compound; space group; case; measured; theory; remark; result
VOF2; Imm2; -; -; r²SCAN+D3(BJ); -; net magnetic moment μ 0.2 μB per atom
tetragonal IrUSi3; I4mm; neutral U vacancy, 25-atom simulation cell; -; optB86b-vdW; -; "average DOS within approximately ±0.4 eV of the Fermi level 1.143 states/eV per atom; spin polarization near E_F 63.77 %; total spin moment per cell 7.706 μB; largest atomic spin magnetic moment 1.833 μB"
DyCd; Pm-3m; (110) surface, 5.3 Å film; -; MACE-MPA-0 (machine-learned potential); -; specific surface energy 0.8 J m-2
tetragonal InY5Se4; I4/m; (100) facet, 9.2 Å thick film; -; DFT-r2SCAN; -; workfunction 3.0 eV
rhombohedral VMgN2; R-3m; (11-20) facet, 8.7 Å thick film; -; SCAN+rVV10; -; "average DOS within approximately ±0.2 eV of the Fermi level 0.231 states/eV per atom; spin polarization near E_F 84.94 %; largest atomic spin magnetic moment 1.107 μB"
orthorhombic In3P2Sb; Cmc21; (110) facet, 4.2 Å thick film; -; DFT-r2SCAN; -; calculated minimum direct energy gap 2.192 eV
NiK2O2; -; slab cut parallel to the (110) plane, t ≈ 11 Å, outermost Ni atoms replaced with Co; -; N12-SX; -; E_vac − E_VBM 4.8 eV
trigonal HgPo; P3121; -; HgPo (halite type, Fm-3m): density = 11.1 g/cm³; DFT-PBEsol; -; "a-axis length 4.612 Å; unit-cell edge length c 10.39 Å; theoretical density 10.66 g/cm3; average nearest-neighbour interatomic distance 2.832 Å; closest atom–atom distance 2.832 Å"
tetragonal Al5RhMoW; P4/mmm; Zn-on-Al substitution (next to 6 Al, 2 Mo, 2 Rh and 2 W), on 1 of 20 sublattice sites; -; DFT-HSE06; -; substitutional energy 0.7 eV
seligmannite (PbCuAsS3); -; neutral As vacancy (site 2 of 2), 24 atoms per supercell, pure elements as reference; -; r²SCAN+rVV10; doubtful: it includes the strain energy of another functional's geometry; energy of formation 2.7 eV
monoclinic V4ZrHf3C6N2; Pm; -; -; PBEsol+DMFT; -; "long-time d-shell moment in the paramagnet (maximum over sites) 0.179 μB; largest instantaneous d-electron local moment 1.763 μB; m*/m_band 1.240"
MgScIr2Ga2; -; (11-20) film, about 9 Å thick, with Al for the outermost Ga; -; DFT-PBEsol; doubtful; average DOS within approximately ±0.2 eV of the Fermi level 0.396 states/eV per atom
tetragonal Au2Pd9Pt; P4/mmm; Cu-on-Pd substitution (site 2 of 4), on 1 of 18 sublattice sites; -; DFT-r2SCAN; -; "a-axis length 3.941 Å; unit-cell edge length c 11.76 Å; average distance from the dopant site to its 12 nearest neighbors 2.768 Å; change in cell volume per atom -0.792 %"
tetragonal CoRhMo2; P4/mmm; W-on-Mo substitution, on 1 of 16 sublattice sites; -; DFT-HSE06; -; substitutional energy 0.0 eV
hexagonal In3Au2IrY3; P-62m; (10-10) facet, 19.8 Å thick film; -; v2-sregTM; -; workfunction 3.5 eV
ordered Cs0.8K0.2H; -; slab cut parallel to the (11-20) plane, film thickness ~9 Å, plane indexed on the ordered lattice, Tl replacing the outermost Cs atoms; -; BEEF-vdW; -; CBM depth below vacuum 2.4 eV
orthorhombic TiWO4; Pmc21; (110) facet, 7.2 Å thick film; -; r²SCAN+rVV10; -; E_vac − E_VBM 4.8 eV
monoclinic BiSO3F; P21/m; (010) facet, 7.1 Å thick film; -; DFT-PBEsol; -; E_vac − E_VBM 6.3 eV
hexagonal SnTi2N; P63/mmc; (11-20) facet, 6.3 Å thick film; -; DFT-r2SCAN; -; "average nearest-neighbour interatomic distance 2.219 Å; slab thickness d between the centres of the outermost atoms 5.233 Å; closest atom–atom distance 1.959 Å"
tetragonal AgPt12Mg3; P4/mmm; neutral Pt vacancy (site 2 of 5), 32-atom simulation cell; -; DFT-PBEsol; -; average DOS within approximately ±0.4 eV of the Fermi level 0.771 states/eV per atom
MgCd3Hf4Bi4; Amm2; -; -; DFT-r2SCAN; doubtful: the k-mesh, or the interpolation on it, may be too coarse; "a-axis length 6.304 Å; b 6.330 Å"
tetragonal CuPdV3; I4mm; neutral antisite Cu on the Pd sublattice, 25 atoms per supercell, pure elements as reference; -; BEEF-vdW; doubtful: it includes the strain energy of another functional's geometry; energy of formation 0.5 eV
monoclinic Al2Ga2Sr3; C2/m; Cd-on-Al substitution, on 1 of 8 sublattice sites; -; r²SCAN+rVV10; -; substitutional energy 0.2 eV
Fe5Sb4; I4/m; -; -; SevenNet-l3i5 (machine-learned potential); doubtful: it relaxed to a cell whose proportions differ from the given one's by over 8%; "G_VRH 22.67 GPa; VRH-averaged elastic modulus E 60.74 GPa; elastic stiffness constant C11 97.31 GPa; elastic stiffness constant C12 73.98 GPa; elastic stiffness constant C13 45.79 GPa; elastic stiffness constant C33 68.67 GPa"